Calculated properties

Crystal, Space group, Case, Theory, Remark, Result
epsilon-Fe2O3, -, -, r²SCAN+U and HSE06, -, "highest thickness-shear piezoelectric coupling K² 2.1 %; maximum clamped-film piezoelectric constant e31,f 0.66 C/m²; largest energy harvesting figure of merit e31,f²/ε 2.7 GPa"
CaAg2GeSe4, I222, -, r²SCAN+rVV10, has imaginary modes, wavenumber of the most imaginary phonon mode -41 cm⁻¹
Y4C7, P2_1/c, -, HSE06 with spin–orbit coupling, -, "σ/τ in the direction of maximum conductivity at zero doping and T = 600 K 8.5e-05 ×10¹⁸ per Ω m s; σ/τ in the direction of maximum conductivity at zero doping and T = 900 K 0.0080 ×10¹⁸ per Ω m s; undoped electrical conductivity over relaxation time along the second principal axis at 600 K 6.6e-05 ×10¹⁸ per Ω m s; undoped electrical conductivity over relaxation time along the second principal axis at 900 K 0.0053 ×10¹⁸ per Ω m s; σ3/τ (undoped, 600 K) 5.6e-05 ×10¹⁸ per Ω m s; σ3/τ (undoped, 900 K) 0.0046 ×10¹⁸ per Ω m s"
β-CdC2O4, -, n-type carriers, HSE06 with spin–orbit coupling, -, S at carrier concentration 1e+18 cm⁻³ and T = 600 K -816 μV K⁻¹; S at carrier concentration 1e+19 cm⁻³ and T = 600 K -617 μV K⁻¹; S at carrier concentration 1e+20 cm⁻³ and T = 600 K -419 μV K⁻¹; S at carrier concentration 1e+21 cm⁻³ and T = 600 K -224 μV K⁻¹
As2P, C2/m, n-type carriers, r²SCAN with spin–orbit coupling, "The undoped crystal's own electrons and holes change the coefficient by 10 μV/K or more up to 10¹⁸ per cm³ at 900 K, and the second set's often at heavier doping and lower temperature too. Those values hang on the gap, and on giving electrons and holes the same relaxation time. r2SCAN usually makes a gap too narrow. HSE06 gives these bands a gap of 1.47 eV", S at carrier concentration 1e+18 cm⁻³ and T = 900 K -656 μV K⁻¹; S at carrier concentration 1e+19 cm⁻³ and T = 900 K -474 μV K⁻¹; S at carrier concentration 1e+20 cm⁻³ and T = 900 K -281 μV K⁻¹; S at carrier concentration 1e+21 cm⁻³ and T = 900 K -117 μV K⁻¹
BaCo2Si2O7, C2/c, for T = 300 K, r²SCAN+U, -, lattice component of thermal conductivity (κl) 1.7 W m⁻¹ K⁻¹; kL (no isotope scattering) 1.7 W m⁻¹ K⁻¹; lattice thermal conductivity at a grain size of 100 nm 1.4 W m⁻¹ K⁻¹; lattice thermal diffusivity (D_lat) 0.77 mm²/s; constant-volume heat capacity 2.21 MJ/(m³ K); heat-capacity-weighted anharmonic phonon linewidth as a percentage of frequency 3.0
Ca4GeP4, P4_2/nmc, -, r²SCAN, -, average LO phonon energy 38 meV
CdSnGeAsP, P1, for T = 600 K, r²SCAN, -, lattice component of thermal conductivity (κl) 1.4 W m⁻¹ K⁻¹; kL (no isotope scattering) 1.4 W m⁻¹ K⁻¹; lattice thermal conductivity at a grain size of 100 nm 1.0 W m⁻¹ K⁻¹; lattice thermal diffusivity (D_lat) 0.84 mm²/s; constant-volume heat capacity 1.69 MJ/(m³ K); heat-capacity-weighted anharmonic phonon linewidth as a percentage of frequency 4.3